Computed values

When La2MgZnN (space group P4/mmm) is calculated with SevenNet-l3i5 (machine-learned potential) (remark: without LO-TO splitting), the highest zone-center phonon frequency is 431 cm⁻¹.
We ran DFT-PBEsol on LiInF4 (space group Cmmm) (remark: without LO-TO splitting) and found that its highest zone-center phonon frequency is 503 cm⁻¹.
When In<sub>2</sub>Ni (space group Fm-3m, cubic) (+2% (001) biaxial strain, out-of-plane dimension fixed) is calculated with DFT-HSE06 (remark: without LO-TO splitting), the highest zone-center phonon frequency is 161 cm⁻¹.
When Al<sub>2</sub>In<sub>2</sub>N<sub>3</sub>As (space group Cmm2, orthorhombic) (in the Ga<sub>2</sub>Al<sub>2</sub>N<sub>3</sub>As lattice) is calculated with DFT-PBEsol (remark: without LO-TO splitting), the highest zone-center phonon frequency is 727 cm⁻¹.